Calculated properties

| Crystal | Space group | Functional | Empirical Vickers hardness estimate [GPa] | Polycrystalline longitudinal sound velocity [km/s] | v_t (polycrystal) [km/s] | θ_D from the mean sound velocity [K] |
|---|---|---|---|---|---|---|
| Ge7C | No. 215 | DFT (LDA) | 9.152 | 5.444 | 3.253 | 402.6 |
| InGaAl4N2P4 | No. 8 | DFT (PBEsol) | 7.941 | 6.997 | 3.859 | 494.0 |
| In2AlGa3P4As2 | No. 5 | DFT (PBEsol) | 6.025 | 5.298 | 2.972 | 348.0 |
| In2Al3GaP4As2 | C2 | DFT (PBEsol) | 5.819 | 5.626 | 3.111 | 364.3 |
| SnGeSi4N8 | No. 6 | GFN1-xTB (tight binding) | 10.12 | 7.384 | 4.016 | 584.8 |
| Al5PSb2As2 | No. 8 | DFT (PBEsol) | 5.358 | 5.488 | 3.074 | 349.6 |
| InGaAl4P6 | P1 | DFT (PBEsol) | 6.670 | 6.727 | 3.756 | 450.2 |